Computed values

crystal; symmetry; system; method; net moment [μB/atom]
Cu2MnTiS4; Fmm2; on the lattice of Cu2MnZrS4; AM05; 0.00